DFT results

crystal; symmetry; case; method; remark; surface energy σ [J/m^2]
Bi2MgO6 (magnesium bismuthate); P42/mnm; (100) slab; r2SCAN; -; 1.15
Pb3Se4; R-3m; (01-15) surface; r²SCAN+rVV10; -; 0.30
TiCuNaS3; Pnma; (011) slab; r2SCAN; -; 0.46
ludwigite-type Ni2FeO5B; -; (001) slab; r²SCAN+U; -; 1.22
Mg2FeAlTi2P6O24; R3; (2-1-16) slab; r²SCAN+U; may be polar; 0.87
Ti4Sb3; I-43d; (100) slab; r2SCAN; -; 1.05
LaNi2Ga5; Immm; (101) surface, no spin; r2SCAN; -; 1.25
Cu2Sc6O; P21/c; (110) slab; r2SCAN; -; 1.65
PbSi23Se48; C2; (010) slab; r²SCAN+rVV10; -; 0.13
ordered CdTe0.2Se0.8; I-4; (132) slab; r²SCAN+rVV10; -; 0.45
V7Ta3Si6; Cm; (11-1) slab; r2SCAN; -; 2.38
Ga4Ni3Li; R-3m; (01-15) slab, no spin; r2SCAN; -; 1.10
MoNb2; I4/mmm; (101) slab; r2SCAN; -; 2.84
PdTa3; Pm-3n; (321) slab; r2SCAN; -; 2.76
MgAlCrS4; Imma; (103) surface; r2SCAN; may be polar; 0.81
K4TeO5; P42/mnm; (100) slab; r2SCAN; -; 0.39
MnCo3Si4; R3; (01-12) surface; r2SCAN; -; 1.92
Pd13B2; P-1; (1-14) surface; r2SCAN; -; 1.64
ZnCu2SiTeSe3; Cm; (001) slab; r2SCAN; may be polar; 0.87
PtRaSi3; I4mm; (103) slab; r2SCAN; -; 0.74
BeGeN2; Pna21; (120) slab; r2SCAN; -; 2.09
LaCoO3; C2/c; (1-11) surface; r2SCAN; -; 1.27
BeMg3S4; I-42m; (102) slab; r2SCAN; -; 0.63
ZnCo16Si15; Fm-3m; (110) slab; r2SCAN; -; 1.28